Computed values

According to r2SCAN+rVV10, C$_{6}$H$_{4}$CuN$_{5}$ [P$\bar{1}$] has an elastic constant (C11) of 81.2 GPa, an elastic constant (C12) of 16.2 GPa, an elastic constant (C13) of 10.3 GPa, an elastic constant (C22) of 22.9 GPa, an elastic constant (C23) of 28.2 GPa and an elastic constant (C33) of 61.4 GPa. According to r2SCAN+U+rVV10, albertiniite (FeSO$_{3}$·3H$_{2}$O) has a largest spin moment within a sphere of 3.46 μB, a mean spin splitting in the top 1 eV of filled states of 0.008 eV, a mean spin splitting in the bottom 1 eV of empty states of 0.005 eV and a best other order less best altermagnet of 0.0 meV per magnetic atom. According to r2SCAN meta-GGA, ZrTi5 [Cmmm] has a mean Bader basin volume (Zr) of 22.9 Å³ and a mean Bader basin volume (Ti) of 17.3 Å³. According to r2SCAN meta-GGA, SrCu5As3 [Cmcm] has a mean Bader basin volume (Sr) of 18.9 Å³, a mean Bader basin volume (Cu) of 13.1 Å³ and a mean Bader basin volume (As) of 21.8 Å³.